{"formula": "cubic AlCuPdPt", "sg": "F-43m, #216", "xc": "r2SCAN meta-GGA", "volume [Å³/atom]": 13.7}
{"formula": "monoclinic Ba2InPSb", "sg": "P21/m, #11", "xc": "r2SCAN+rVV10", "volume [Å³/atom]": 36.3}
{"formula": "Li3Pt2P", "sg": "I41/amd", "xc": "r2SCAN meta-GGA", "volume [Å³/atom]": 12.7}
{"formula": "SrTaO2N", "sg": "Cc", "xc": "r2SCAN meta-GGA", "volume [Å³/atom]": 13.2}